First-principles data

Q: What does PET-MAD-S 1.6+D3(BJ) (machine-learned potential) give for MgAg2SnTe4 in No. 39?
A: The E − E(I-4 ordering) is 6.284 meV/atom.

Task: estimate the DFT-PBEsol result for InCuAl2O4 in No. 187 (-1.5% uniaxial strain along [11-20]).
Answer: strain energy per atom 2.310 meV/atom and axial stress under uniaxial loading (tensile positive) -4.378 GPa

Task: estimate the DFT-r2SCAN result for Ti2Mn2Co2GaAl in P-4m2 (remark: doubtful).
Answer: enthalpy of formation -0.35 eV atom⁻¹

Q: What does DFT-PBEsol give for Ru6SiSb in No. 123?
A: The magnetic moment per atom is 0.00 μ_B/atom.